Computed values

Within hybrid DFT (HSE06), BaHf₂O₆Pb (Imm2) is found to have a calculated bandgap energy of 4.89 eV.